Computed values

At the r²SCAN+U+rVV10 shifted to the HSE06 gap level, monoclinic Fe(H2PO4)2·2H2O in #14 shows a n(0) of 1.58, an ion-clamped dielectric constant of 2.51, a n(589 nm) of 1.60, a double refraction at long wavelengths of 0.055, a birefringence at 589 nm of 0.056 and a V-number of 73.
At the r²SCAN+rVV10 shifted to the HSE06 gap level, monoclinic Au3AgRb2I8 in #15 shows a n(0) of 2.70, an ion-clamped dielectric constant of 7.29, a n(589 nm) of 2.07, a double refraction at long wavelengths of 0.482, a birefringence at 589 nm of 0.442 and a photon energy at which the direct absorption coefficient reaches 1 μm⁻¹ of 1.15 eV.